Simulation summary

With hybrid DFT (HSE06), we obtain for a 2D slab of SSeW (remark: doubtful) an ionization potential (IP) of 5.46 eV.
Calculations on a sheet of Hf2TiS3Se3 (+2% biaxial strain in its plane) with hybrid DFT (HSE06) (remark: doubtful) yield an ionization potential (IP) of 6.34 eV.
With DFT (PBE), we obtain for a 2D slab of SSeSn (at the lattice parameters of PtSSe) an ionization potential (IP) of 5.81 eV.
With PBE+U, we obtain for a 2D slab of Br4CdZn an ionization potential (IP) of 7.01 eV.
Calculations on a 2D slab of MoTe4W (strained -0.8% along both in-plane axes) with hybrid DFT (HSE06) yield an ionization potential (IP) of 5.07 eV.
With hybrid DFT (HSE06), we obtain for a 2D slab of germanous oxide an ionization potential (IP) of 6.24 eV.
With HSEsol, we obtain for a 2D slab of Pb2SSe an ionization potential (IP) of 4.67 eV.
With LAK, we obtain for a 2D slab of MoSeTe (remark: doubtful) an ionization potential (IP) of 4.76 eV.
With DFT (PBE), we obtain for a 2D slab of titanium disulphide an ionization potential (IP) of 5.75 eV.
With HSE06@PBE, we obtain for a 2D slab of As4Br3P3 (uniaxial Δa/a0 = -2.4%, with a the shortest lattice vector) (remark: doubtful) an ionization potential (IP) of 5.75 eV.
With hybrid DFT (HSE06), we obtain for a sheet of ZrSnS4 an ionization potential (IP) of 7.17 eV.
Calculations on a 2D slab of Bi2GeTe4 with MS2 yield an ionization potential (IP) of 5.23 eV.